Computed values

We ran r2SCAN+rVV10 on ordered W0.5Mo0.5Te2 (space group Cm) (remark: doubtful: it includes the strain energy of another functional's geometry) and found that its formation energy from the elements is -0.19 eV per atom.

When WMo3Te6S2 (space group Pm) is calculated with rev-vdW-DF2, the formation energy from the elements is -0.38 eV per atom.

We ran MACE-MPA-0 (machine-learned potential) on Sb2Ga2Se4TeS (space group Pm) (remark: doubtful: it includes the strain energy of another functional's geometry) and found that its formation energy from the elements is -0.28 eV per atom.

We ran PBE+D3(BJ) on a freestanding sheet of Hf3TaSSe7 (space group Cm) (1 layer) and found that its formation energy from the elements is -1.11 eV per atom.

We ran r2SCAN meta-GGA on Sc4Ti3O12 (space group R-3) (remark: doubtful: it includes the strain energy of another functional's geometry) and found that its formation energy from the elements is -3.57 eV per atom.

We ran r2SCAN meta-GGA on a freestanding sheet of GeBiSbTe4 (space group Cm) (1 layer) (remark: doubtful: it includes the strain energy of another functional's geometry) and found that its formation energy from the elements is -0.12 eV per atom.

When Al3BN4 (space group P-43m) is calculated with DFT (PBE), the formation energy from the elements is -1.13 eV per atom.

When Ag2In3 (space group P-3m1) is calculated with vdW-DF-cx (remark: doubtful: it includes the strain energy of another functional's geometry), the formation energy from the elements is 0.05 eV per atom.